Compound & Space group & Method & Remark & Result & experiment \\
\hline
orthorhombic Ir$_{3}$Si$_{4}$(100)/cubic RuAl(100) interface, coincidence cell 2 & - & r²SCAN+rVV10 & - & work of separation 5.84 J/m²; shortest distance across 2.29 Å; contact potential -0.144 eV & - \\
monoclinic BiO$_{2}$(100)/cubic HfO$_{2}$(110) interface & - & r²SCAN+rVV10 & - & work of separation 1.21 J/m²; shortest distance across 2.11 Å; interface dipole -0.612 eV & - \\
F-43m GaP(110) on Cmcm Sr2Ta2O7(010) & - & r²SCAN+rVV10 & - & work of separation 0.920 J/m²; shortest distance across 2.06 Å; interface dipole 1.55 eV & - \\
hexagonal YCuO$_{2}$(10-10) covered by cubic Cu(110) & - & r²SCAN+rVV10 with HSE06 band edges & this method failed a lab check: a barrier's change between two metals on one substrate & electron barrier 1.90 eV; hole barrier 2.03 eV & - \\
Ni$_{5}$SrP$_{2}$ & Immm & r2SCAN & the magnetic order is undecided & largest atomic moment 0.13 μB; magnetisation 0.05 T; size of the spin polarisation at Fermi level 13 %; lead of parallel spins over the best other order 0.0 meV per magnetic atom & - \\
WTeS/WSeTe van der Waals heterostructure & - & r²SCAN+rVV10 & - & binding energy 18.2 meV/Å²; spacing 3.61 Å; interface dipole 0.149 eV & - \\
HfSe3 on GeBi2Te4 & - & r²SCAN+rVV10 with HSE06 band edges & this method failed a lab check: barrier for holes & hole barrier from the lower sheet into the upper 0.342 eV & - \\
In(101) on Hf-ended SrHfO3(010) (orthorhombic perovskite structure) & - & r²SCAN+rVV10 & this method failed a lab check: a work of adhesion's change between two substrates & work of separation 0.710 J/m²; work of adhesion (at most twice the metal's surface energy) 0.706 J/m²; contact angle 68.5 degrees & - \\
P63/mmc MnBi(10-10) on Pm-3m LaPd3(110) & - & r²SCAN+rVV10 & - & work of separation 2.19 J/m²; shortest distance across 2.64 Å; contact potential 0.191 eV & - \\
GaP/AlP heterojunction (substrate: GaP(001)) & - & HSE06 with spin–orbit coupling & - & electron barrier from the first layer into the second -0.613 eV; hole barrier from the first layer into the second 0.599 eV; theoretical first layer's gap 2.22 eV; theoretical second layer's gap 2.20 eV & the interface of AlP with GaP (zincblende): valence band offset 0.55 eV (GaP's edge is the higher) \\
P-3m1 PtSe2(0001) on R3m InSe(0001) & - & r²SCAN+rVV10 with HSE06 band edges & this method failed a lab check: a barrier's change between two metals on one substrate & electron barrier 0.434 eV; hole barrier 0.690 eV & - \\
P42/mnm MgTa2O6(100) on P42/mnm SnO2(100) & - & r²SCAN+rVV10 with HSE06 band edges & - & valence offset (film less substrate) 0.0347 eV; conduction offset (film less substrate) 1.63 eV & - \\